Computed values

MnMgI₅ in Cm
functional: r2SCAN+rVV10
largest atomic moment: 4.27 μB
magnetisation: 0.19 T
size of the spin polarisation at Fermi level: 95 %
lead of parallel spins over the best other order: 16 meV per magnetic atom

UOF4 in I4/m
functional: r2SCAN+D4
computed band gap: 2.35 eV

SeO₂ in P2₁2₁2₁
functional: r2SCAN+rVV10
formation energy: -0.73 eV per atom
experiment: SeO2 (P42/mbc): formation enthalpy = -230 kJ/mol (298 K)

ScTeI in Pmmn, orbitals: I Sc Te
functional: r2SCAN+D4
share of Te p at the bottom of a free layer's empty states: 7 %

Cd(SCN)2 in Pnnm
functional: r2SCAN
density: 2.59 g/cm³
energy above competing phases: 311 meV/atom
cohesive energy: 4.47 eV/atom

BaRhIrP2 in I-4m2
functional: r2SCAN
phonon-limited resistivity at 300 K along the best direction in r2SCAN: 32.30 μΩ cm
ratio of the highest to the lowest resistivity by direction in r2SCAN: 1.27
phonon-limited resistivity at 77 K by Ziman's formula in r2SCAN: 5.30 μΩ cm
rise of the phonon-limited resistivity with temperature at 300 K in r2SCAN: 0.37 % per K
Drude lifetime of the electrons at 300 K in r2SCAN: 7.8 fs
plasma energy in r2SCAN: 4.25 eV

Lu2PtO4 in Cmce
functional: r2SCAN
density: 11.41 g/cm³
energy above competing phases: 74 meV/atom
cohesive energy: 6.54 eV/atom

Pd₂TiCa in P4/mmm
functional: linear response in r2SCAN
electron-phonon coupling λ: 0.31

Tl3InCl4 in Im-3m
functional: r2SCAN+rVV10
formation energy: -1.15 eV per atom

KCsCl₂F₂ in P4/mmm, spin-unpolarized
functional: r2SCAN
volume: 25.9 Å³ per atom

LiGe₂As₃ in Cc
functional: r2SCAN+D4
net magnetic moment: 0.00 μB per atom

Ca2AuPb in P4/mmm
functional: r2SCAN
phonon-limited resistivity at 300 K along the best direction: 12.06 μΩ cm

Ti₃AlS₆ in C2/m
functional: r2SCAN
largest atomic moment: 0.70 μB
magnetisation: 0.00 T
size of the spin polarisation at Fermi level: 0.0 %
lead of parallel spins over the best other order: -15 meV per magnetic atom

Na2PtCl6 in R-3
functional: r2SCAN+rVV10
computed least direct gap: 2.19 eV

ScSe₂S in Cmcm
functional: r2SCAN
width of the hyperbolic range of photon energy: 1.96 eV
chroma C*: 15
lightness L*: 80
redness a*: 12
yellowness b*: 9
least plasma energy over polarisations: 0.39 eV

Mo₃InTe₃ in P6₃/m
functional: a learned potential, quasi-harmonic to first order, on a structure that the potential relaxed and DFT didn't
mean linear thermal expansion at 300 K by a learned potential: 21.3 10⁻⁶/K
mean Grüneisen parameter at 300 K by a learned potential: 1.53
thermal pressure coefficient at 300 K by a learned potential: 2.44 MPa/K
thermal expansion along a at 300 K by a learned potential: 28.9 10⁻⁶/K
thermal expansion along b at 300 K by a learned potential: 28.9 10⁻⁶/K
thermal expansion along c at 300 K by a learned potential: 6.0 10⁻⁶/K

Ga₃SbSe₂Br₂ in Imm2
functional: derived from a calculation of effective masses (r2SCAN on HSE06+D3's structure, without spin-orbit coupling)
mean electron mass within the layers in r2SCAN: 0.24 mₑ

PdPt₂Si in I4/mcm
functional: r2SCAN
mean absorption of a small sphere in water from 700 to 1350 nm: 4.4 μm² per μm³
mean absorption of a small sphere in water from 400 to 700 nm: 13.2 μm² per μm³

AuTeI in P2₁/c
functional: optB86b-vdW
density: 7.46 g/cm³
energy above competing phases: 42 meV/atom

PdHgCs₂Br₆ in I4/mmm
functional: r2SCAN+rVV10
bulk modulus: 20 GPa

PtOsLi₂ in P6̄m2
functional: r2SCAN
formation energy: -0.21 eV per atom

AuCsTe in P6̄m2
functional: r2SCAN+rVV10
net magnetic moment: 0.00 μB per atom

K2Ti5C3O4 in R-3m
functional: r2SCAN
phonon-limited resistivity at 300 K along the best direction: 17.95 μΩ cm
ratio of the highest to the lowest resistivity by direction: 339.47
phonon-limited resistivity at 77 K by Ziman's formula in r2SCAN: 1.40 μΩ cm
rise of the phonon-limited resistivity with temperature at 300 K in r2SCAN: 0.477 % per K
Drude lifetime of the electrons at 300 K in r2SCAN: 13.7 fs
plasma energy in r2SCAN: 3.64 eV

Ba₂PCl in R3̄m
functional: DD-r2SCANH with spin-orbit coupling
computed band gap: 2.33 eV